Formula & Case & Method & Remark & Result \\
\hline
amorphous Al2O3 with 7.2 OH per nm² & Br atom (bonded to Al of the surface) of reacted SiBr4 (split into Br3HOSi (with OH from the slab, with no bond to the surface) and Br (on Al)), coverage 0.90 per nm² & r²SCAN ΔSCF on r²SCAN+rVV10 geometries & not checked against measurements; one small patch, and a learned potential made the glass; the surface is metastable, as it has a lower form; other products may be lower & core-level Br 3d5/2 binding-energy shift (relative to Br bonded to Si in gaseous SiBr4) -2.64 eV; initial-state part of the Br 3d5/2 shift (relative to Br bonded to Si in gaseous SiBr4) -2.02 eV; final-state (screening) part of the Br 3d5/2 shift (relative to Br bonded to Si in gaseous SiBr4) -0.62 eV \\
bare copper(111) & reaction HfCp(NMe2)3 → C11H22HfN3* + H* (by C-H scission; HfCp(NMe2)3 = (cyclopentadienyl)tris(dimethylamido)hafnium) at a full inhibitor layer of methanesulfonic acid (bound by MeSO3H → CH3SO3* + ½ H2; 5.4 per nm²), less one molecule per cell,, surface cell area 1.48 nm², p = 10 Pa & transition-state theory on rev-vdW-DF2//r²SCAN+rVV10 & not checked against measurements; an unconfirmed saddle; assumes that the H is carried off; the inhibitors move aside, over an unknown barrier; the reference layer relaxed to a lower form; with estimated vibrations & log10 of the net rate per site in s⁻¹, ignoring competing reactions (150 °C) -2.1; log10 of the net rate per site in s⁻¹, ignoring competing reactions (250 °C) -2.2; log10 of the net rate per site in s⁻¹, ignoring competing reactions (350 °C) -2.3 \\
GaN (wurtzite), Mg content 16.7% and Ti content 16.7% of cation sites & (0001) film, εxx = εyy = 0%, single SQS cell (Ga32Mg8Ti8N48) & DFT (PBEsol) & not checked against measurements & longitudinal sound speed along c at open circuit 7.45 km/s \\
the reaction HCl* → Cl* + H* on Si-terminated IrSi(011) (axes b < a < c) & - & optB88-vdW//rev-vdW-DF2 & the same calculation in rev-vdW-DF2 missed its lab check & activation barrier from the adsorbed reactant 0.11 eV; energy of the transition state relative to the gas-phase reactant -0.26 eV \\
hexagonal cadmium selenide & Sb on the Cd site (Sb_Cd) & r²SCAN+rVV10 with HSE06 band edges & a charge may not be stable; such peaks were too low in GaN & emission peak if radiative (electron capture at charge +2) 1.12 eV \\
amorphous indium gallium zinc oxide with an atomic ratio of In:Ga:Zn = 1:1:2 & O atom (bonded to 1 Ga and 3 Zn; to 1 Ga and 2 Zn without the defect; 2.42 Å from the defect) at interstitial H (charge -1; as H on metal; nearest metals Zn at 1.7 Å, Zn at 1.8 Å, Ga at 2.2 Å, Zn at 2.9 Å and Zn at 3.1 Å) & DFT (r2SCAN) & not checked against measurements; a learned potential made the glass; usually not the lowest form at this charge; includes a lasting rearrangement of the glass; without the cell's charged background, about 0.2 eV higher per unit of positive charge; with the core hole its sign may differ & initial-state O 1s binding-energy shift (relative to its element's mean in the defect-free film) 0.15 eV; initial-state O 1s binding-energy shift (relative to the same atom without the defect) -0.03 eV \\
Pca2_1 Hf0.5Zr0.5O2:(Gd,Sc) with 6.25% Gd and 6.25% Sc on the cation sublattice and 3.12% charge-compensating V_O on the O sublattice & unstressed, one Hf14Zr14Gd2Sc2O62 special quasi-random structure, single-domain, long axis labelled 1, positive 3 along the polarization relative to the fluorite parent phase & DFT (PBEsol) & not checked against measurements; the polar phase is strongly distorted; functionals disagree widely & piezoelectric constant d33 0.0 pm/V; piezoelectric constant d33,f of a clamped film (along c) 0.45 pm/V \\
clean (001) surface of monoclinic WO3 & ordered monolayer of the phosphonic acid C12H27O3P (R-PO(OH)2 → RPO3H* + H*, R = dodecyl, H* on a surface anion) & r²SCAN+rVV10 on rev-vdW-DF2 geometries & this kind of calculation missed its lab check; at one density or more, protons moved, so the layer isn't quite the equation's product & packing density with the lowest energy per molecule (out of 1.84 and 3.69) 1.84 molecules/nm² \\